DFT results

Task: estimate the r2SCAN+SOC result for YPb₂ (No. 63) (+1.5% isotropic strain within the (100) plane) (remark: doubtful).
Answer: density of states within about 0.2 eV of the Fermi level 0.498 states/eV per atom

Q: What does LDA give for La₄Cu₃Ge (No. 25) (+1.6% isotropic strain within the (001) plane)?
A: The density of states within about 0.2 eV of the Fermi level is 1.137 states/eV per atom.